clean NiAl(110), N atom (bonded to 2 C and Si, and to Al of the surface) of intact adsorbed SiH2(NMe2)2, 1.08 nm⁻² coverage
functional: PBEsol ΔSCF on r2SCAN+rVV10 geometries
remark: not checked against measurements
core-level N 1s binding-energy shift (relative to N bonded to 2 C and Si in gaseous SiH2(NMe2)2, after adding the adsorbate-free surface's work function): 0.11 eV

β-Si3N4(0001) (NH2: 6.0 nm⁻², NH: 6.0 nm⁻²), band of the C-H stretch of CH3 bonded to N (the 2nd highest in wavenumber of 3 such; 3 modes per cell) at the reacting site after the step N-H* + SiMe2(NMe2)2 → N-SiMe(NMe2)2* + CH4, A_cell = 1.5 nm²
functional: rev-vdW-DF2
remark: not checked against measurements; the product may have lower forms
out-of-plane IR intensity per cell: 22 km/mol

silicon-containing Σ = 7 (321)[-111] symmetrical tilt boundary in face-centred cubic Rh, taking the place of rhodium atoms, 1.23 solute atoms per square nanometre
functional: LAK + Landauer transport
remark: the same calculation in r2SCAN missed its lab check on pure metals' clean boundaries; may not be converged
ΔγGB (specific resistance change from the clean GB): -0.012 fΩ m²
RA product: 0.483 fΩ m²
1 − T̄ (T̄ = mean electron transmission probability): 52.9 %
area-normalized Landauer conductance: 1.096 ×10¹⁵ S/m²

reaction SiF(OH)3(g) + e⁻ → SiF(OH)2⁺(g) + OH⁻(g) + e⁻
functional: CCSD(T)//ωB97X-D3(BJ)
remark: not checked against measurements
Eth (thermochemical, 0 K): 11.58 eV

gas-phase dissociative electron attachment e⁻ + TiCl2(NMe2) → TiCl(NMe2)⁻ + Cl
functional: r2SCAN-D4//ωB97X-D3(BJ)
remark: not checked against measurements; a ground state's spin is unsure
Eth (thermochemical, 0 K): 4.45 eV

the gas-phase reaction TeMe(tBu) → TeMe + tBu
functional: a collision-limit estimate on PBE0-D3(BJ)
remark: not checked against measurements; spin-orbit coupling is treated only roughly
log10(k∞,max/s⁻¹) at 200 °C: -1.1
log10(k∞,max/s⁻¹) at 300 °C: 2.4
log10(k∞,max/s⁻¹) at 400 °C: 4.9

H/Si(110) (1 H on each first-layer Si), reaction Si-H* + aniline → Si-NHPh* + H2, slab cell with a surface area of 1.25 nm²
functional: r2SCAN+rVV10
final-state (FS) bond length of the new N–Si bond: 1.74 angstrom

bare TiN(100), reaction [C5H7O2]* + MoCp2H2 → H* + [C5H7O2]MoH(C5H5)2* (MoCp2H2 = bis(cyclopentadienyl)dihydridomolybdenum) at a full inhibitor layer of acetylacetone (enol) (bound by Hacac → C5H7O2* + ½ H2; 3.4 per nm²), less one molecule per cell,, 1.78 nm² cell
functional: optB88-vdW//r2SCAN+rVV10
remark: not checked against measurements; a spectator ligand has slipped on or left its metal
energy of the adsorbed products relative to the separated reactants: 2.23 eV

nitrided GeO2 on Ge(001), model's 2 Ge atoms bonded to three Ge and one N in the Ge in a stack
functional: PBEsol on HSE06 geometries
remark: atoms' shifts narrowly missed their lab check; one small model of the interface
average initial-state Ge 2p core-level shift relative to the mean binding energy inside the germanium: 0.03 eV
lowest value of the initial-state Ge 2p core-level shift (CLS) with the mean line inside the Ge taken as zero: -0.17 eV
highest initial-state Ge 2p XPS chemical shift from the mean peak position inside the germanium: 0.22 eV

amorphous In-Ga-Zn-O (In:Ga:Zn = 3:1:1), O atom (bonded to 2 In and 1 Zn; 3.02 Å from the defect) at an O vacancy holding one H (charge -1; as H on metal; the missing O was bonded to 2 In and 1 Zn; nearest metals Ga at 1.1 Å, Zn at 1.8 Å, Zn at 2.0 Å, In at 3.3 Å and Zn at 3.4 Å)
functional: DFT-r2SCAN
remark: such values missed their lab check; a learned potential made the glass; it may ionize in a larger cell; metals trap two of the electrons, and in HSE06 such forms are almost never as stable as charge +1; the sign means little, as η is near 1
¹⁷O NMR quadrupolar coupling parameter C_Q: -4.74 MHz
ηQ: 0.99

aqueous half-reaction [Sn(H2PO4)(OH)3(H2O)2] + 2 e⁻ ⇌ [Sn(HPO4)(OH)2]²⁻ + 3 H2O, ligand, in any protonation state: phosphate
functional: LC-ωPBE-D3(BJ)/SMD//B3LYP-D4 with no outer waters and a literature proton hydration energy
remark: the same calculation in ωB97M-V/SMD missed its lab check; the method's mean absolute error on like measurements is 0.44 V
standard reduction potential vs. SHE: -0.19 V

gas-phase reaction CH3CH2OH + SiH(OSiH3)3 → H2 + Si(OSiH3)3(OCH2CH3), second reactant: a molecular model of a hydride; surface modeled: silica
functional: transition-state theory with Eckart tunneling on PW6B95-D3(BJ)//ωB97X-D3(BJ)
remark: not checked against measurements
base-10 logarithm of the limiting high-pressure rate constant k∞ in cm³ molecule⁻¹ s⁻¹ at 100 °C: -30.9
base-10 logarithm of the limiting high-pressure rate constant k∞ in cm³ molecule⁻¹ s⁻¹ at 200 °C: -27.7
base-10 logarithm of the limiting high-pressure rate constant k∞ in cm³ molecule⁻¹ s⁻¹ at 300 °C: -25.5
base-10 logarithm of the limiting high-pressure rate constant k∞ in cm³ molecule⁻¹ s⁻¹ at 400 °C: -24.0

cleavage of the Si–O bond by aqueous F⁻ in the Si(OH)F2-OSiH3 cluster model of SiO2, no further explicit waters, etchant at 1 mol/L, associative path
functional: r2SCAN-D4/SMD//B3LYP-D4
remark: this method missed its lab check; the change with temperature is unreliable; with so few waters the separated reactants lie too high, so the etchant seems too reactive
log10 of the pseudo-first-order Eyring rate constant per bond in s⁻¹ at 80 °C and 1 mol/L etchant: 0.2

parallel bilayer of boron phosphide on WS2 in AbA Ca stacking, stacking written from the bottom layer up, anion sites capitalized, lattice mismatch fully accommodated by strain
functional: optB86b-vdW
remark: not checked against measurements; sensitive to the choice of valence shells
energy relative to AbA Bc stacking: 40.35 meV per unit cell
van der Waals gap (distance between facing atomic planes): 3.558 angstrom

H3O⁺-mediated hydrolysis of the Si–C bond of the SiC or SiCO model cluster Si(CH2SiH3)F2-CH2SiH3 in water, extra explicit H2O: 3, etchant: 1 mol/L, pathway: direct, no adduct
functional: ωB97M-V/SMD//B3LYP-D4
remark: this method missed its lab check; the change with temperature is unreliable; probably too high, as the hydronium must stay beside the bond
activation free energy at 80 °C (largest rise from the reactants or any earlier minimum): 200.7 kJ/mol
log10 of the pseudo-first-order Eyring rate constant per bond in s⁻¹ at 80 °C and 1 mol/L etchant: -16.8
activation free energy at 160 °C (largest rise from the reactants or any earlier minimum): 215.4 kJ/mol
log10 of the pseudo-first-order Eyring rate constant per bond in s⁻¹ at 160 °C and 1 mol/L etchant: -13.0

initially bare Ru(0001), after adsorbing 4.0 N per nm², removal of one surface atom as Ru(g), 0.76 nm² cell
functional: rev-vdW-DF2//r2SCAN+rVV10
remark: not checked against measurements; an upper bound
lowest-energy removal cost among the sites examined, any ligands taken off the surface: 9.31 eV

one chromium atom on free-standing graphene with a six-atom hole (one ring) whose 6 rim atoms each carry one fluorine atom, relaxed adsorption geometry
functional: r2SCAN+rVV10
atoms-in-molecules (AIM) charge on Cr: 0.92 e
Cr magnetic moment (Hirshfeld): 4.18 μ_B
net spin moment: 4 μ_B
shortest Cr-C distance: 1.95 angstrom

hydroxylated α-cristobalite SiO2(101) with 4.9 single silanols per nm², reaction O-HfBr3* + H → O-HfBr2* + HBr (ligand's removal by a hydrogen atom; following O-H* + HfBr4 → O-HfBr3* + HBr; the grafted Hf is bonded to one O and one OH of the surface), lateral cell area of 1.63 nm²
functional: RPBE//r2SCAN+rVV10
remark: not checked against measurements; a lower path may exist
transition-state energy relative to the adsorbed state: 0.49 eV
saddle-point energy relative to the separated reactants: 0.55 eV
ΔE‡_rev (adsorbed products): 0.21 eV
overall reaction barrier, maximum energy rise from any state to a subsequent state, including product desorption: 0.55 eV

zircon-type hafnium silicate, complex formed by hydrogen at an interstitial site and an yttrium-on-hafnium substitution, charge 0, C1 symmetry, local vibrational mode: the 3rd highest of 4, in a phonon gap
functional: DFT-r2SCAN
remark: its lab check passed, but had no case like this
harmonic vibrational wavenumber: 834 cm^-1
ω_harm (¹⁶O→¹⁸O, one O at 0.99 Å from defect H): 817 cm^-1

interstitial F at the coincidence interface of C54 TiSi2(001) with Si-terminated 3C-SiC(111), area per solute 0.59 nm², commensurate at 3:7 surface cells, twist angle of 10.7°, in-plane strains of 1.6% and 1% in SiC, lattice axes labelled a < b < c
functional: DFT-r2SCAN
remark: not checked against measurements; an idealized interface, with no sites tried inside the SiC
ground-state-site segregation energy from an interstitial site in bulk TiSi2 (negative if energetically favourable): -2.19 eV

amorphous In-Ga-Zn-O (In:Ga:Zn = 5:1:3), O atom (bonded to 2 In, 1 Ga and 1 Zn; 3.98 Å from the defect) at interstitial H (charge -1; as a hydroxyl; nearest metals Zn at 2.3 Å, Zn at 2.6 Å, Zn at 2.6 Å, In at 2.7 Å and Ga at 3.0 Å)
functional: DFT-r2SCAN
remark: not checked against measurements; a learned potential made the glass; it may ionize in a larger cell; metals trap two of the electrons, and in HSE06 such forms are almost never as stable as charge +1; without the cell's charged background, about 0.2 eV higher per unit of positive charge; with the core hole its sign may differ
O 1s XPS binding energy shift (initial-state approximation) referenced to the mean of all O sites in the defect-free film: 0.81 eV
O 1s BE shift (initial state only, same atom, defective minus pristine): 0.35 eV

wurtzite BeO [P63mc], Sb on Be's site, charge +1, no free-carrier scattering, 1e20 defects/cm³, averaged over directions
functional: HSE06 (partly with r2SCAN force constants) + T-matrix and Boltzmann transport
remark: the same calculation in r2SCAN missed its lab check on dopants that give free carriers; the defect's scattering is probably a little low
lattice thermal conductivity (T = 300 K, boundary mean free path Λb = 20 nm): 39.8 W/mK
lattice thermal conductivity (T = 300 K, boundary mean free path Λb = 100 nm): 75.8 W/mK
lattice thermal conductivity (T = 300 K, boundary mean free path Λb = 1000 nm): 102 W/mK

gaseous ZrI, name: zirconium monoiodide
functional: ωB97M-V//ωB97X-D3(BJ)
remark: not checked against measurements; probably a little low, as the bonds to iodine come out too short
vertical detachment energy of the anion: 1.25 eV

TaIr [Pmma], r2SCAN structure, axes b < c < a
functional: PBEsol + Boltzmann transport with a constant relaxation time
remark: the same calculation in r2SCAN missed its lab check on Hall coefficients for a constant mean free path; a component's sign depends on the scattering that is assumed
low-field Hall coefficient R0 for H ∥ a at T = 295 K: 0.908 ×10⁻¹⁰ m³/C
ordinary low-field Hall coefficient RH for B ∥ b at 295 K (negative for electrons): 1.25 ×10⁻¹⁰ m³/C
ordinary weak-field Hall coefficient at 295 K with the field along the c axis (negative for electron-like carriers): 0.893 ×10⁻¹⁰ m³/C
direction-averaged ordinary low-field Hall coefficient RH at 295 K (negative for electrons): 1.02 ×10⁻¹⁰ m³/C